orthorhombic ordered PbSe0.5Te0.5 (Imma) | WC | calculated HOMO-LUMO gap 0.077 eV